Calculated properties

crystal	case	functional	remark	peak cross-section of the O K-edge absorption (1st of 5 peaks) [Mb]	peak cross-section of the O K-edge absorption (2nd of 5 peaks) [Mb]	peak cross-section of the O K-edge absorption (3rd of 5 peaks) [Mb]	peak cross-section of the O K-edge absorption (4th of 5 peaks) [Mb]	peak cross-section of the O K-edge absorption (5th of 5 peaks) [Mb]
InGaZnO4 (amorphous, low density, 5.53 g/cm³)	O atom (neighbours Ga at 1.84 Å (which has 5 O), In at 2.10 Å (5 O), In at 2.15 Å (6 O)), undefected host, quenched structure no. 2, broadening width 1 eV, energies corrected to reproduce the experimental peak in ZnO	LAK with a full core hole on r²SCAN geometries	not checked against measurements; a learned potential made the glass	0.76	0.87	0.72	0.43	0.42